Computed values

Crystal  Symmetry  System  Method  Remark  Result
C3H12AlN  R3m, No. 160  +3.6% (11-20) biaxial strain  HSE06+BSE  -  binding energy of the lowest direct exciton 2.074 eV; energy of the lowest bright exciton 4.645 eV; refractive index at 589 nm with excitons 1.690
TeO2  C2/c, No. 15  shear strain of +3% between the [100] and [010] directions  HSE06+BSE  doubtful: the k-points may have missed a band edge, or a crossing of bands  binding energy of the lowest direct exciton 0.877 eV